Computed values

| Compound | Symmetry | Case | Method | Remark | Result |
|---|---|---|---|---|---|
| HPRa | #160 | - | DFT (r2SCAN) | - | lattice parameter a 5.087 angstrom; c 10.94 angstrom; ρ 5.244 g/cm^3; ⟨d$_{NN}$⟩ 1.946 angstrom; average distance between each P atom and its closest neighbour 1.441 angstrom |
| OV$_{2}$ | #164 | - | DFT (r2SCAN) | - | ρ 6.249 g/cm^3; ⟨d$_{NN}$⟩ 2.077 angstrom; lattice parameter a 2.678 angstrom; c 5.043 angstrom; average distance from the V site to its 3 nearest neighbors 2.077 angstrom |
| Al$_{3}$Ni$_{2}$Pd | #123 | - | DFT (PBEsol) | - | phonon-limited in-plane resistivity ρ$_{ab}$ at 300 K 7.139 uOhm cm; ρ$_{c}$ (phonon-limited, 300 K) 8.423 uOhm cm; electron-phonon interaction constant lambda 0.337; average distance an electron travels between collisions at 300 K 14.70 nm |
| AlCdSbSe | #160 | under biaxial strain of -3% in the (0001) plane, other dimensions fixed | DFT (r2SCAN) | - | softest optical mode frequency at q = 0 (negative if unstable) 39.93 1/cm |
| CdMgSSe | #160 | (0001) in-plane biaxial strain of -0.75% | DFT (PBEsol) | doubtful | ε(0) 9 |
| HfIn$_{6}$Sc$_{4}$Ti | #139 | - | hybrid DFT (HSE06) | doubtful | V/N 22 Å3/atom |
| CSiZr$_{3}$ | #221 | - | DFT (PBEsol) | - | bulk modulus 151 GPa |
| Ca$_{2}$CuNPt | #123 | - | DFT (PBEsol) | - | ρ 6.810 g/cm^3; ⟨d$_{NN}$⟩ 2.308 angstrom; lattice parameter a 4.859 angstrom; c 3.643 angstrom; average distance from the Cu site to its 2 nearest neighbors 1.822 angstrom |
| C$_{5}$Mo$_{2}$Si$_{3}$ | #160 | - | DFT (PBEsol) | - | V/N 11 Å3/atom |
| WTe2 | R3m | - | rev-vdW-DF2 | - | V/N 26 Å3/atom |
| Ti3AuN | P63/mmc | - | PET-OMat-S (machine-learned potential) | - | E$_{form}$ -1.0 eV atom⁻¹ |
| hexagonal yttrium disilicide | - | under uniaxial strain of +0.8% in the [0001] direction | PET-MAD-S 1.6 (machine-learned potential) | without LO-TO splitting | highest phonon wavenumber at q = 0 (without LO–TO splitting) 402 1/cm |
| Nb$_{2}$O$_{8}$SnSr | #12 | - | SevenNet-0 (machine-learned potential) | - | bulk modulus 51 GPa |
| Ba$_{3}$O$_{9}$Sc$_{4}$ | #148 | (11$\bar{2}$0) in-plane biaxial strain of +4.5% | rigid-ion Morse (force field) | - | V/N 16 Å3/atom |
| Al$_{2}$InN$_{4}$Sc | #10 | (001) in-plane biaxial strain of +1% | M06 | - | calculated lowest direct bandgap 3.868 eV |
| Be4S3O | P-43m | - | DFT (PBEsol) | - | ε(0) 9 |
| BaNNa | #107 | - | DFT (r2SCAN) | - | calculated energy band gap 0.7 eV |
| AlSnZnZr | #47 | - | DFT (PBEsol) | - | polycrystalline Poisson's ratio ν (Hill average) 0.294; polycrystalline longitudinal elastic wave velocity v$_{l}$ 4.851 km s⁻¹; polycrystalline shear wave velocity 2.619 km s⁻¹; Debye characteristic temperature from elastic data 330.4 K |
| MgRh5 | P-62m | +2% biaxial strain in the (0001) plane, other dimensions held | MACE-MPA-0 (machine-learned potential) | - | softest optical mode frequency at q = 0 (negative if unstable) 83.89 1/cm |
| indium vanadate-III | - | under uniaxial strain of +1.6% in the [100] direction | hybrid DFT (HSE06) | - | calculated lowest direct bandgap 4.669 eV |
| Al$_{4}$Co$_{5}$Si | #123 | - | hybrid DFT (HSE06) | doubtful; without LO-TO splitting | highest phonon wavenumber at q = 0 (without LO–TO splitting) 392 1/cm |
| Co$_{6}$Ge$_{2}$Si | #189 | - | MACE-MPA-0 (machine-learned potential) | - | softest optical mode frequency at q = 0 (negative if unstable) 76.13 1/cm |
| ZrRuTe | F-43m | - | SCAN+rVV10 | - | E$_{form}$ -0.9 eV atom⁻¹ |
| PtRh | #166 | - | r2SCAN+SOC | - | V/N 15 Å3/atom |
| B$_{2}$Ti$_{2}$V | #127 | - | PET-MAD-S 1.6 (machine-learned potential) | - | Hill shear modulus 112.8 GPa; Young's modulus (Voigt–Reuss–Hill average) 278.3 GPa; stiffness matrix element C11 319.9 GPa; stiffness matrix element C12 103.4 GPa; stiffness matrix element C13 109.0 GPa; stiffness matrix element C33 284.3 GPa |
| Cs$_{4}$IP | #166 | - | optB86b-vdW | doubtful: it includes the strain energy of another functional's geometry | E$_{form}$ -0.8 eV atom⁻¹ |
| FeNi$_{2}$S$_{4}$ | #12 | at the lattice parameters of FeNi$_{2}$Se$_{4}$ | PBEsol+DMFT | - | maximum dynamically screened moment of a d shell in the paramagnetic state 2.804 μB; instantaneous d-shell moment (maximum over sites) 3.010 μB |
| Al$_{4}$As$_{3}$InNP | #8 | at the lattice parameters of Al$_{4}$GaNPAs$_{3}$ | DFT (r2SCAN) | - | ⟨d$_{NN}$⟩ 2.201 angstrom; average distance from the In site to its 4 nearest neighbors 2.415 angstrom |
| CrIr$_{3}$ | #221 | under uniaxial strain of +1% in the [111] direction | PBEsol+DMFT | - | maximum dynamically screened moment of a d shell in the paramagnetic state 1.146 μB; instantaneous d-shell moment (maximum over sites) 2.331 μB; quasi-particle mass in units of the bare band mass 1.844 |
| Lu$_{6}$N$_{3}$OS$_{2}$ | #12 | - | DFT (PBEsol) | - | E$_{form}$ -2.1 eV atom⁻¹ |
| BiI$_{6}$In$_{2}$Li | #146 | - | HISS | - | V/N 46 Å3/atom |
| AlCrNiTi | #216 | under uniaxial strain of +2.4% in the [001] direction | AM05 | - | DOS within ~0.2 eV of E$_{F}$ 1.471 states/eV per atom; average electron speed at the Fermi level 1.242 10⁵ m/s; spin polarization around the Fermi energy -74.92 %; largest on-site spin moment 1.048 μB; ΔE vs. the undeformed cell 1.906 meV/atom; uniaxial stress (tension positive) 1.878 GPa |